Simulation summary

Task: estimate the PBEsol result for a manganese-on-chromium substitution in Ta2CrB2 (P4/mbm) (1 out of 6).
Answer: substitution energy E_sub -0.02 eV